First-principles data

A loss peak (mostly the O-H stretch of weakly hydrogen-bonded OH bonded to Si) in the infrared difference spectrum (after less before, reacting groups only, field normal to the surface, 20 cm-1 line width) of the step O-H* + SiMe2(NMe2)2 → O-SiMe(NMe2)2* + CH4 on α-cristobalite SiO2(101) with 4.9 single silanols per nm² (1.6 nm² cell) was studied in r2SCAN+rVV10 (remark: not checked against measurements; the product may have lower forms), where its IR intensity loss per cell (equivalent single line of the same peak height) equals 35 km/mol.
A loss peak (mostly the Si-H stretch of SiH bonded to Ge and two Si) in the infrared difference spectrum (after less before, reacting groups only, field normal to the surface, 20 cm-1 line width) of the step H* + Cl* → HCl(g) (at the two atoms of one dimer (Si-H and Ge-Cl)) on otherwise uncovered (001) face of silicon in its 2×1 reconstruction (2.4 nm² cell) was studied in r2SCAN+rVV10 (remark: not checked against measurements; this method's intensities are noisy on Si and Ge, and weak ones by twofold or more; the product may have lower forms), where its IR intensity loss per cell (equivalent single line of the same peak height) equals 11 km/mol.
Within r2SCAN+rVV10, a loss peak (mostly the scissor of NH2 bonded to Si) in the infrared difference spectrum (after less before, reacting groups only, field normal to the surface, 20 cm-1 line width) of the step N-H* + Hf(MeCp)2Me(OMe) → N-Hf(MeCp)2(OMe)* + CH4 on β-Si₃N₄(0001) with surface densities of 6.0 nm⁻² for NH₂ and 6.0 nm⁻² for NH (1.5 nm² cell) (remark: not checked against measurements; the product may have lower forms) is found to have an IR intensity loss per cell (equivalent single line of the same peak height) of 84 km/mol.